hexagonal gallium(III) nitride, Pt(i), charge +3, spin 1/2, about C1 symmetry, nucleus: Ga with 4 N at 1.82 to 2.22 Å, 1 Pt at 2.40 Å and 2 Ga at 2.63 to 2.73 Å, 2.4 Å from the atom with the most spin; DD-PBE0 on HSE06 geometries (remark: this charge is never the stable one); C_Q(⁶⁹Ga) -58.4 MHz; site spin magnetisation (Voronoi-cell integration) -0.005 electrons
β-Ga2O3 [C2/m], C on O's site next to Mg on Ga's site, charge +2, spin 1/2, on the O site with 3 Ga at a mean 1.91 Å and the Ga site with 6 O at a mean 2.00 Å, about C1 symmetry, nucleus: Ga with 3 O at 1.81 to 1.86 Å and 1 C at 2.01 Å, 2.01 Å from the atom with the most spin; PBEsol on HSE06 geometries; C_Q(⁶⁹Ga) -34.7 MHz; site spin magnetisation (Voronoi-cell integration) 0.023 electrons